Calculations on Li$_{2}$SrSnSe$_{4}$(1 0 0) [I$\bar{4}$2m] (slab thickness = 7.0 Å) with DFT-PBEsol yield an electron affinity of 4.09 eV.

Calculations on the (101) surface of Ga2Te5 [I4/m] (5.1 Å film) with DFT-PBEsol yield an electron affinity of 4.03 eV.

With DFT-HSE06, we obtain for the (110) surface of Ag3PTe4 [Pmn21] (11.3 Å film) an electron affinity of 4.00 eV.

With HISS, we obtain for the (110) surface of HgZnSSe [P2221] (16.3 Å film) an electron affinity of 4.32 eV.

Calculations on a two-dimensional (2D) nanosheet of CoSeBr [C2/m] (number of layers: 1) with rVV10 yield an electron affinity of 4.80 eV.

Calculations on a two-dimensional (2D) nanosheet of HfTeSe$_{4}$ [C2/m] (thickness of 2 layers) with TASK yield an electron affinity of 4.22 eV.

With DFT-HSE06, we obtain for In$_{4}$GaAsSb$_{4}$(11$\bar{2}$0) [R3m] (slab thickness = 9.0 Å) an electron affinity of 3.71 eV.

Calculations on the $\mathrm{N_{O}}$ defect in a sheet of TeO$_{3}$ (1/24 substitution) with DFT-r2SCAN yield an electron affinity of 6.94 eV.

Calculations on MgGaNO(1 0 0) [Pca2$_{1}$] (slab thickness = 11.2 Å) with r²SCAN+SOC yield an electron affinity of 3.08 eV.

With HISS+SOC, we obtain for Sr$_{3}$As$_{2}$(1 0 0) [Immm] (slab thickness = 9.1 Å) an electron affinity of 2.96 eV.

With DFT-HSE06, we obtain for a film, in (100) orientation, of BaGaAlTe$_{4}$ (thickness ≈ 8 Å, indices referred to the ordered cell, Se substituted for the outermost Te) an electron affinity of 3.14 eV.

With DFT (LDA), we obtain for a neutral Te-on-Sn antisite in a sheet of Sn2TeSe6 (27-atom cell) an electron affinity of 5.23 eV.

With DFT-HSE06, we obtain for Pb$_{3}$SnS$_{4}$(0 1 0) [C2/m] (slab thickness = 4.1 Å) an electron affinity of 2.93 eV.

With DFT-PBEsol, we obtain for PbMn$_{2}$Cl$_{6}$(11$\bar{2}$0) [P$\bar{3}$1m] (slab thickness = 6.4 Å) an electron affinity of 4.21 eV.

Calculations on the (010) surface of SnS [P212121] (14.8 Å film) with HISS yield an electron affinity of 3.72 eV. Experiment gives SnS (Pnma) an electron affinity of 3.65 eV (single crystal, 300 K, XPS and IPES).

Calculations on Ba$_{2}$ZnNAs(0 1 0) [P2$_{1}$/m] (slab thickness = 6.2 Å) with BEEF-vdW yield an electron affinity of 3.06 eV.

Calculations on the (100) surface of MgCd2Hg2Se5 [I-4m2] (4.3 Å film) with DFT-HSE06 yield an electron affinity of 3.75 eV.

With MGGAC, we obtain for RbNaSe(1 0 0) [P4/nmm] (slab thickness = 4.8 Å) an electron affinity of 0.56 eV.

With HISS, we obtain for CsK$_{2}$Br$_{3}$(0 1 0) [Immm] (slab thickness = 13.7 Å) an electron affinity of 1.14 eV.

Calculations on BaSr$_{2}$O$_{3}$(1 0 0) [Immm] (slab thickness = 5.5 Å) with r²SCAN+D4 yield an electron affinity of 1.36 eV.

With r²SCAN+rVV10, we obtain for scheelite-type HfGeO$_{4}$(1 0 1) (slab thickness = 8.8 Å) an electron affinity of 2.48 eV.

With DFT-r2SCAN, we obtain for AgSbS$_{2}$(1 0 0) [Pnma] (slab thickness = 15.4 Å) an electron affinity of 4.60 eV.

With r²SCAN+rVV10, we obtain for the $\mathrm{As_{P}}$ defect in a sheet of NaAlP$_{2}$Se$_{6}$ (with 25% arsenic) an electron affinity of 4.09 eV.

Calculations on Cs$_{2}$NaTiF$_{6}$(1 1 0) [Fm$\bar{3}$m] (slab thickness = 9.3 Å) with DFT (LDA) yield an electron affinity of 2.15 eV.